With r2SCAN+D3(BJ), we obtain for monoclinic indium gallium telluride (In3GaTe4) in Pm a hole eff. mass (directional harmonic avg.) of 0.184 mₑ.
Calculations on a sheet of 3R-MoS2 in R3m (5 layers) with LDA (VWN) yield a hole eff. mass (directional harmonic avg.) of 0.685 mₑ.
Calculations on a free-standing 2D crystal of 3R-MoSe2 in R3m (1-layer slab) with rev-vdW-DF2 yield a hole eff. mass (directional harmonic avg.) of 0.629 mₑ.
With mBJ, we obtain for MgZnGa4O8 in F-43m (remark: doubtful) a hole eff. mass (directional harmonic avg.) of 1.481 mₑ.